Simulation summary

## ScYAlN3 (space group P3m1)
PBE results
calculated band gap: 0.26 eV

## ReSTe (space group R3m), 2D sheet, 2-layer slab
r2SCAN+rVV10+SOC results
calculated band gap: 0.00 eV

## zinc blende CdSe, (110) surface, d_slab = 8.8 Å
HSE06@PBE results
calculated band gap: 2.06 eV
measured: bulk CdSe (sphalerite, F-43m): band gap = 1.7 eV (300 K, direct)

## Rh₂Cu (space group I4/mcm)
PBE results
calculated band gap: 0.00 eV

## ordered PbS₀.₈Te₀.₂ (space group C2/m)
HSE06 results
calculated band gap: 1.03 eV

## BAlP₂ (space group R3m), (112̄0) surface, d_slab = 7.0 Å
PBE results
calculated band gap: 0.82 eV

## ZnSnSb2 (space group I-42d)
r2SCAN results
calculated band gap: 0.00 eV
measured: band gap = 0.4 eV (chalcopyrite)

## B₂NAs (space group P3m1)
GFN1-xTB (tight binding) results
calculated band gap: 0.00 eV

## HfSi₂, film with its surfaces parallel to the (110) planes, approximately 11 Å thick
PBE results
calculated band gap: 0.00 eV

## CuAl5 (space group P2/m), (001) surface, 6.7 Å film
PW91 results
calculated band gap: 0.00 eV

## NbAl₅ (space group P6₃22), (101̄0) surface, d_slab = 13.0 Å
r2SCAN results
calculated band gap: 0.00 eV

## Na₃I₂Br (space group P6̄m2), (112̄0) surface, d_slab = 6.5 Å
PBEsol results
calculated band gap: 3.53 eV

## MgCdZn₂O₄ (space group Amm2), (010) surface, d_slab = 7.9 Å
r2SCAN+rVV10 results
calculated band gap: 0.00 eV

## wurtzite ZnO (space group P6₃mc)
PBE0@PBE results
calculated band gap: 3.20 eV
measured: band gap = 3.2 eV (bulk)

## SnGeSSe (space group Pm), sheet, 4 layers
LDA results
calculated band gap: 0.65 eV

## CdHgSSe (space group P3m1), (112̄0) surface, d_slab = 6.3 Å
HSE06 results
calculated band gap: 2.44 eV

## Li₃Al₂GaO₆ (space group C2/m)
PBEsol results
calculated band gap: 2.70 eV

## ordered AlP₀.₆As₀.₄ (space group Imm2), (100) surface, d_slab = 5.9 Å
PBEsol results
calculated band gap: 0.24 eV

## MgSiO₃ (space group C2/m)
SCAN results
calculated band gap: 5.34 eV
measured: MgSiO3 (enstatite, Pbca): band gap = 8.8 eV (300 K, normal-incidence specular reflectance)

## MnCo3 (space group Pm-3m)
vdW-DF-C09 results
remark: doubtful
calculated band gap: 0.00 eV

## ordered MgI₁.₂₅Br₀.₇₅, 2D sheet
LDA results
calculated band gap: 3.58 eV

## BaSrTi₂O₆ (space group P4/mmm)
B3LYP results
calculated band gap: 3.57 eV
measured: Ba0.5Sr0.5TiO3 (alloy, Pm-3m): optical gap = 3.96 eV (film)

## ordered CsBr₀.₅I₀.₅ (space group P4/mmm), (110) surface, d_slab = 15.5 Å
r2SCAN results
calculated band gap: 4.36 eV

## Bi₃SbTe₆ (space group Cm), 2D sheet, 2-layer slab
rVV10 results
calculated band gap: 0.47 eV